{"formula": "polar orthorhombic hafnium dioxide", "sg": "Pca2₁", "case": "pair made of a substitutional N impurity at the O site and a substitutional F impurity at the O site (N(O)–F(O)), charge -1, spin 1/2, on the O site with 3 Hf at a mean 2.10 Å and the O site with 4 Hf at a mean 2.18 Å, about C1 symmetry, nucleus: O with 4 Hf at 2.11 to 2.21 Å, 2.14 Å from the atom with the most spin", "xc": "hybrid DFT (HSE06)", "remark": "this charge is never the stable one; the electron may be partly the host's own", "¹⁷O isotropic hyperfine coupling constant [MHz]": -9.73, "¹⁷O dipolar hyperfine coupling T (A∥ = a_iso + 2T) [MHz]": -7.34, "oxygen-17 quadrupole coupling constant (QCC) [MHz]": 0.89, "quadrupolar asymmetry parameter ηQ": 0.83, "Voronoi spin population of the atom [electrons]": 0.096, "Ns↑ − Ns↓ in the atom's PAW sphere [electrons]": 0.001}